According to PBEsol, the band of the skeletal bend at CH bonded to two C and Ru (mixed with the bend of CH bonded to two C and Ru; skeletal bend at Ru bonded to five C and two O; the higher in wavenumber of 2 such; one mode per cell) at the reacting site before the step O-Ru(C5H5)* + HCOOH → O-Ru(O2CH)* + CpH (earlier: RuCp2 binds at O-H and loses Cp as CpH) on α-cristobalite SiO2(101) surface with 4.9 single silanol groups per nm² (slab model with a cell area of 1.6 nm²) (remark: not checked against measurements; rough, from few k-points) has an IR intensity per cell summed over both in-plane directions of 12 km/mol.